First-principles data

ωB97M-V/SMD//B3LYP-D4 with no outer waters predicts that aqueous [CrO3(OH)]⁻ (tetrahedral, singlet) has a minimum Cr=O Wiberg bond order of 1.55, a Cr–O(oxo) Wiberg bond order (max.) of 1.57 and a Wiberg bond index (WBI) between Cr and the hydroxo ligand of 0.69.